Ca4SbBr5 (C2/m) (+3% uniaxial strain along [010]) was studied in DFT-PBEsol, where its hole effective mass mh* harmonically averaged over directions equals 0.553 m_0, its strain energy equals 3.425 meV/atom and its stress along the uniaxial loading direction (positive for tension) equals 1.125 GPa.